| crystal | space group | method | result |
|---|---|---|---|
| Tm2V2O7 | Fd-3m | r2SCAN+U | number of electrons in occupied 5d states per Tm atom 1.1; DOS-weighted average of E − E_VBM over occupied Tm 5d states -4.26 eV; number of electrons in occupied 3d states per V atom 2.9; DOS-weighted average of E − E_VBM over occupied V 3d states -3.44 eV; number of electrons in occupied 2p states per O atom 4.9; DOS-weighted average of E − E_VBM over occupied O 2p states -3.56 eV |
| Ti3Cu2In2 | Cmmm | r2SCAN | number of electrons in occupied 5p states per In atom 2.6; occupied In 5p band center relative to the Fermi level -3.04 eV |
| ScFe4B4 | P2_1/m | r2SCAN | number of electrons in occupied 3d states per Sc atom 1.8; occupied Sc 3d band center relative to the Fermi level -2.87 eV; number of electrons in occupied 3d states per Fe atom 6.8; occupied Fe 3d band center relative to the Fermi level -2.75 eV; number of electrons in occupied 2p states per B atom 2.7; occupied B 2p band center relative to the Fermi level -4.57 eV |
| C6H16Cl6N4O4Re | P-1 | r2SCAN+rVV10 | number of electrons in occupied 2p states per N atom 3.2; DOS-weighted average of E − E_VBM over occupied N 2p states -6.69 eV; number of electrons in occupied 1s states per H atom 0.4; DOS-weighted average of E − E_VBM over occupied H 1s states -7.77 eV; number of electrons in occupied 5d states per Re atom 4.9; DOS-weighted average of E − E_VBM over occupied Re 5d states -2.92 eV |